{"formula": "intermetallic Y2RhGa3", "sg": "No. 194", "xc": "PET-OMAD-S (machine-learned potential)", "cell volume per atom [Å^3/atom]": 18.1}
{"formula": "(10-10) Cs3ClBr2 surface", "sg": "No. 164", "case": "t_film = 17.4 Å", "xc": "LDA", "ionisation energy [eV]": 4.92}